DFT results

| Crystal | Case | Method | Result |
|---|---|---|---|
| gas-phase reaction GaMe3 + H2O → GaMe2(OH) + CH4 | - | PBE0-D3(BJ) | imaginary frequency of the transition state (absolute value) 1320 1/cm; breaking O-H bond length in the transition state 1.229 Å; breaking Ga-C bond length in the transition state 2.220 Å; length of the incipient C-H bond at the first-order saddle point 1.426 Å; length of the incipient Ga-O bond at the first-order saddle point 2.008 Å |
| gas-phase reaction TaCl4(NEtMe) → TaHCl4 + MeN=CHMe | - | PBE0-D3(BJ) | imaginary frequency of the transition state (absolute value) 303 1/cm; breaking C-H bond length in the transition state 1.886 Å; breaking Ta-N bond length in the transition state 2.211 Å; length of the incipient Ta-H bond at the first-order saddle point 1.812 Å |
| gas-phase reaction Pb(OiPr)4 → PbH(OiPr)3 + Me2CO | - | PBE0-D3(BJ) | imaginary frequency of the transition state (absolute value) 874 1/cm; breaking C-H bond length in the transition state 1.578 Å; breaking Pb-O bond length in the transition state 2.317 Å; length of the incipient Pb-H bond at the first-order saddle point 1.929 Å |
| the gas-phase reaction Sn(iPr)(NMe2)3 + NH3 → Sn(iPr)(NH2)(NMe2)2 + HNMe2 | - | PBE0-D3(BJ) | imaginary frequency of the transition state (absolute value) 1134 1/cm; breaking N-H bond length in the transition state 1.327 Å; breaking Sn-N bond length in the transition state 2.212 Å; length of the incipient N-H bond at the first-order saddle point 1.249 Å; length of the incipient Sn-N bond at the first-order saddle point 2.326 Å |
| gas-phase reaction Zr(NMe2)3(NEt2) → Zr(NHEt)(NMe2)3 + C2H4 | - | PBE0-D3(BJ) | imaginary frequency of the transition state (absolute value) 975 1/cm; breaking C-H bond length in the transition state 1.696 Å; breaking N-C bond length in the transition state 1.536 Å; length of the incipient N-H bond at the first-order saddle point 1.153 Å |
| the gas-phase reaction cyclo[CH2CH2CH2CH2CHCH] → chd + H2 | chd: 1,3-cyclohexadiene | PBE0-D3(BJ) | imaginary frequency of the transition state (magnitude) 1055 1/cm; C-H bond length in the transition state (breaking bond) 1.627 Å; length of the forming H-H bond at the TS 0.906 Å |
| gas-phase reaction GaH2(SH) → GaH + H2S | - | PBE0-D3(BJ) | imaginary frequency of the transition state (absolute value) 998 1/cm; breaking Ga-H bond length in the transition state 1.617 Å; breaking Ga-S bond length in the transition state 2.565 Å; length of the incipient S-H bond at the first-order saddle point 1.805 Å |
| the gas-phase reaction Mo(MeCp)(CO)2(NO) + H2 → MoH(CO)2(NO) + MeCpH | - | PBE0-D3(BJ) | imaginary frequency of the transition state (absolute value) 1334 1/cm; H···H separation in the TS geometry for the bond undergoing cleavage 1.175 Å; breaking Mo-C bond length in the transition state 3.005 Å; length of the incipient C-H bond at the first-order saddle point 1.308 Å; length of the incipient Mo-H bond at the first-order saddle point 1.872 Å |